[r²SCAN] Si3Ge (P-4m2) with C on 2.08% of the Ge sites (2.5×10²⁰ cm⁻³), ordered alloy, periodic array of neutral dopants, at the undoped r2SCAN lattice, no spin-orbit coupling (remark: not checked against measurements): number of free carriers per dopant in the host's bands = 0.00
[r²SCAN] S replacing Ti at the (131) twin boundary in C54-phase TiSi2, areal solute density 1/0.73 nm⁻², indices referred to a cell with a < b < c (remark: not checked against measurements; the solute relaxes over 1 Å off that site): segregation energy from a substitutional site in bulk TiSi2 (negative if bound) (most stable site) = -0.79 eV